formula & symmetry & system & theory & remark & result \\
\hline
Mo & #229 & stretched equally in all directions within (111), thickness unconstrained & RPBE & past the first instability in r2SCAN & true stress averaged over the two in-plane directions at ε$_{biax}$ = 6% 19.8 GPa; true stress averaged over the two in-plane directions at ε$_{biax}$ = 8% 24.7 GPa; true stress averaged over the two in-plane directions at ε$_{biax}$ = 10% 28.7 GPa; true stress averaged over the two in-plane directions at ε$_{biax}$ = 12% 31.8 GPa; true stress averaged over the two in-plane directions at ε$_{biax}$ = 14% 34.0 GPa; true stress averaged over the two in-plane directions at ε$_{biax}$ = 16% 35.2 GPa \\
gas-phase reaction SeMeI → SeMe + I & - & - & a collision-limit estimate on ωB97M-V//PBE0-D3(BJ) & not checked against measurements; spin-orbit coupling is treated only roughly & upper limit of log10 k∞ (k∞ in s⁻¹) at 200 °C -1.8; upper limit of log10 k∞ (k∞ in s⁻¹) at 300 °C 1.2; upper limit of log10 k∞ (k∞ in s⁻¹) at 400 °C 3.3 \\
gaseous Ti(MeCp)(NH2)3 & - & - & PBE0-D3(BJ) & - & permanent electric dipole moment 0.43 D; highest occupied molecular orbital (HOMO) energy -6.44 eV; calculated E$_{LUMO}$ − E$_{HOMO}$ 5.94 eV; zero-point vibrational energy (ZPVE) 493.7 kJ mol⁻¹; molar entropy under standard conditions of pressure, 298 K 466 J/(mol K); wavenumber of the strongest IR-active mode in the harmonic approximation 679 1/cm \\
reaction Al(CH3CH(CH2)CH3)3F* → Al(CH3CH(CH2)CH3)2F* + CH3CH(CH2)CH3* on Al-terminated γ-TiAl(110) & - & - & RPBE//rev-vdW-DF2 & this method puts whole depositions too far uphill & reaction energy for separately adsorbed reactants and products -0.18 eV \\
gaseous ZrF4(C2H4) & - & name: (ethylene)tetrafluorozirconium & ωB97M-V without VV10//ωB97X-D3(BJ) & - & net dipole moment 3.04 D \\
ZrCl$_{4}$ adsorbed on OH-terminated amorphous SiO$_{2}$ (4.1 OH nm⁻²) & - & non-dissociative adsorption, θ = 0.69 nm⁻² & r2SCAN+rVV10 & this method missed its lab check; distant slab atoms move, so it may depend on the cell's size; one small patch, and a learned potential made the glass; the surface is metastable, as it has a lower form & ΔE$_{ads}$ (negative means binding) -1.28 eV \\
a free-standing (100) film of 6 cation layers cut from β (C2/m) Ga2O3 & - & indexed on a 12.2 × 3.0 × 5.8 Å cell, 2×1 cell, with 2 H2O taken up on each face per 35 Å² cell & r2SCAN+rVV10 & not checked against measurements & energy relative to the bulk β (C2/m) phase and free H2O at 0 K 25.3 meV per cation \\
a free-standing (011) film of 8 cation layers cut from polar orthorhombic (Pca21) HfO2 & - & polar axis c, with 1 × (O replaced by N on the positive face and H⁺ added on the negative face) per 37 Å² cell & PBEsol on r2SCAN+rVV10 geometries & not checked against measurements; rough, as the bare film leaves this phase & ΔE$_{rxn}$ per surface charge pair for bare slab + NH$_{3}$ → modified slab + H$_{2}$O 2.038 eV \\
gas-phase reaction GaH2(SiH3) → GaH2 + SiH3 & - & - & a collision-limit estimate on ωB97M(2)//PBE0-D3(BJ) & not checked against measurements & upper limit of log10 k∞ (k∞ in s⁻¹) at 200 °C -15.1; upper limit of log10 k∞ (k∞ in s⁻¹) at 300 °C -9.5; upper limit of log10 k∞ (k∞ in s⁻¹) at 400 °C -5.6 \\
Ru(0001) (clean surface) & - & reaction [C4H9S]* + HfI4 → I* + [C4H9S]HfI3 at a full inhibitor layer of butanethiol (bound by BuSH → C4H9S* + ½ H2; 5.7 per nm²), 10 Pa gas pressure, 1.57 nm² cell & transition-state theory on optB88-vdW//r2SCAN+rVV10 & not checked against measurements; a higher saddle may lie on the way; an inhibitor lifts off the surface, over an unknown barrier; from a constrained structure, not a true saddle; includes a rearrangement of the surface; the top may be a constrained point on the way into the layer; with estimated vibrations & Arrhenius activation energy of the surface reaction starting from the adsorbed state at 250 °C 2.72 eV; decadic logarithm of the rate coefficient in s⁻¹ for reaction out of the adsorbed state at 250 °C -13.8; log10 of the rate constant of the reverse reaction in s⁻¹ at 250 °C -13.1; log10 of the reaction probability at 250 °C -26.8 \\
amorphous form of InGaZnO$_{4}$ & - & O atom (neighbours Ga at 1.93 Å (which has 5 O), Zn at 2.15 Å (4 O), In at 2.23 Å (6 O), In at 2.23 Å (4 O); 2.47 Å from the defect) at an O vacancy (charge +2; the missing O was bonded to 1 In, 1 Ga and 1 Zn; nearest metals Ga at 2.1 Å, Zn at 2.1 Å, In at 2.5 Å, Ga at 3.0 Å and Zn at 3.4 Å) & DFT (r2SCAN) & not checked against measurements; a learned potential made the glass; without the cell's charged background, about 0.2 eV higher per unit of positive charge; with the core hole its sign may differ & initial-state oxygen 1s core-electron binding energy minus its mean value in the film without defects 0.68 eV; change in the atom's initial-state O 1s binding energy on introducing the defect 1.02 eV \\
gas-phase reaction LaCp2Me → LaCp2 + Me & - & - & PBE0-D3(BJ) & not checked against measurements & reaction enthalpy for bond cleavage at 298 K 252.8 kJ mol⁻¹; entropy of reaction at 298 K and 1 bar 122 J/(mol K) \\
second transition state in the aqueous cleavage of the Si-Si bond of SiH2(OH)-SiH2BH3⁻ (a cluster model of boron-doped silicon) by OH⁻ & - & 3 further explicit waters, etchant at 1 mol/L, associative path; at this point: Si-Si breaks & ωB97M-V/SMD//B3LYP-D4 & continuum solvation is poor at so high a charge & WBI of the Si–Si bond to the leaving group 0.39; intrinsic atomic orbital partial charge on the central silicon atom 1.20 e; IAO charge on the leaving Si -0.18 e \\
Gd/Ta co-substituted rutile TiO$_{2}$ (1 Gd and 1 Ta per 8 f.u., each replacing one Ti) & - & stress-free P1 cell, most stable atomic arrangement found, axes from the ideal rutile unit cell (a ≤ b) & PBEsol on r2SCAN+rVV10 geometries & not checked against measurements & average titanium Born charge along a 5.63 e; average Ti Born charge Z* parallel to b 5.58 e; mean cc component of the Born effective charge tensor of Ti 6.78 e; average gadolinium Born charge along a 4.35 e; average Gd Born charge Z* parallel to b 4.35 e; mean cc component of the Born effective charge tensor of Gd 5.31 e \\
bond-breaking step CH$_{3}$CH$_{2}$OH* → CH$_{3}$CHOH* + hydrogen adatom on rhodium (111) with a preadsorbed CO density of 9.9 nm⁻² & - & lateral cell area: 1.01 nm² & harmonic transition-state theory on RPBE//rev-vdW-DF2 & the barrier may be too high, as the path starts above the reactants' lowest state; the barrier may be too low, as DFT didn't follow the whole path; the reactant is unbound in this method, so this means little & log10 of the rate constant of the forward reaction in s⁻¹ at 200 °C 7.0; log10 of the rate constant of the forward reaction in s⁻¹ at 300 °C 8.0; log10 of the rate constant of the forward reaction in s⁻¹ at 400 °C 8.7 \\
beta-Si$_{3}$N$_{4}$ & - & substitutional La on the Si site & hybrid DFT (HSE06) & not checked against measurements & photoluminescence linewidth at 300 K for recombination of a conduction-band electron with the defect in charge state 0 0.73 eV \\